isolated Co_ad on Cu(110) (biaxial tension, ε = 3%) by transition-state theory on RPBE with r2SCAN+rVV10's prefactor (remark: not checked against measurements; the adatom is metastable, as it's lower once it enters or rearranges the surface) -> surface-diffusion hop rate per path, lowest-barrier direction, 25 °C 4.3e+07 s⁻¹, surface-diffusion hop rate per path, lowest-barrier direction, 100 °C 3.8e+08 s⁻¹, surface-diffusion hop rate per path, lowest-barrier direction, 250 °C 4.7e+09 s⁻¹, surface-diffusion hop rate per path, lowest-barrier direction, 400 °C 1.9e+10 s⁻¹
Rh/Pd(111) (single adatom) by transition-state theory on RPBE with PBEsol's prefactor (remark: the same calculation in r2SCAN+rVV10 missed its lab check on barriers; the slab's magnetism may be an artefact) -> surface-diffusion hop rate per path, lowest-barrier direction, 25 °C 6.1e+10 s⁻¹
one Ni adatom on the Au(111) surface biaxially compressed by 1.5% by transition-state theory on RPBE with r2SCAN+rVV10's prefactor (remark: not checked against measurements) -> surface-diffusion hop rate per path, lowest-barrier direction, 25 °C 7.3e+10 s⁻¹, surface-diffusion hop rate per path, lowest-barrier direction, 100 °C 1.6e+11 s⁻¹
one Pt adatom on the Mo(110) surface biaxially compressed by 1.5% by transition-state theory on RPBE with r2SCAN+rVV10's prefactor (remark: not checked against measurements) -> surface-diffusion hop rate per path, lowest-barrier direction, 25 °C 2900 s⁻¹, surface-diffusion hop rate per path, lowest-barrier direction, 100 °C 150000 s⁻¹, surface-diffusion hop rate per path, lowest-barrier direction, 250 °C 1.4e+07 s⁻¹, surface-diffusion hop rate per path, lowest-barrier direction, 400 °C 1.7e+08 s⁻¹